First-principles data

cyclo-C(CH₃)(NCH₃)N(CH₃)SiH adsorbed on Ir(111)
functional: rev-vdW-DF2
remark: a bond is so stretched that an adsorbate may be little more than its pieces; some starts fell apart, so it may be short-lived
shortest N-Ir distance (adsorbate N, surface Ir): 1.97 Å
shortest C-Ir distance (adsorbate C, surface Ir): 2.27 Å
shortest Si-Ir distance (adsorbate Si, surface Ir): 2.23 Å
longest C–N bond in the adsorbed species: 1.52 Å
C–C bond length in the adsorbate: 1.53 Å
intra-adsorbate Si–H bond length: 1.50 Å